{"formula": "alpha-Al2O3", "sg": "R-3c", "case": "Cl on O's site next to Ge on Al's site, charge -1, spin 1/2, about C1 symmetry, nucleus: Cl with 3 Al at 2.12 to 2.22 Å and 1 Ge at 2.65 Å, part of the defect, 2.65 Å from the atom with the most spin", "xc": "HSE", "remark": "the isotropic part lacks core polarization; in a test radical the isotropic part was over 25% off the all-electron value", "smallest-magnitude principal component of A(³⁵Cl) [MHz]": 31.6, "principal component of A(³⁵Cl) with the second-largest magnitude [MHz]": 32.1, "³⁵Cl HFC tensor principal component (largest in magnitude) [MHz]": 44.9}